DFT results

[HSE06] TaWMo₃N₅ in #156, substitutional Cr impurity at the W site, substitution level 1/4: near-Fermi-level density of states (DOS, window half-width ≈ 0.4 eV) = 0.359 states/eV per atom, DOS spin polarization near EF = -0.73 %, highest spin moment of any atom = 2.693 μ_B
[r2SCAN] NaScBi2O6 in R3, neutral Sc-on-Bi antisite (site 2 of 2), 30-atom cell, from the pure elements: formation enthalpy = -6.13 eV
[HSE12s] RbBrF2 in R-3m, (11-20) surface, 6.8 Å film: calculated smallest direct gap = 4.890 eV
[HSE06] LaYBi in P4/nmm, (100) surface, 4.6 Å film (remark: doubtful: it includes the strain energy of another functional's geometry): surface formation energy = 0.90 J/m²
[PBEsol] Rh3Ga2S2 in R-3m: C33 = 202.6 GPa, C44 = 54.97 GPa, ω_max(Γ) of the simulation cell = 447.9 1/cm, Hill-averaged Poisson ratio = 0.291, speed of sound (longitudinal, polycrystalline) = 5.243 km/s, transverse acoustic velocity vT in polycrystalline form = 2.844 km/s
[LDA] RbMoTeO6 in P312, (11-20) surface, 8.0 Å film: workfunction = 7.55 eV
[HSE06] fluorite PuO₂, substitutional Cl impurity at the O site, substitution level 1/16 (remark: doubtful): DOS spin polarization near EF = 100 %
[r²SCAN+rVV10] ordered ZnSe₀.₃₇₅Te₀.₆₂₅ in #156, substitutional Sb impurity at the Te site (site 5 of 5), substitution level 1/15 (remark: doubtful: it includes the strain energy of another functional's geometry): substitution energy = 1.67 eV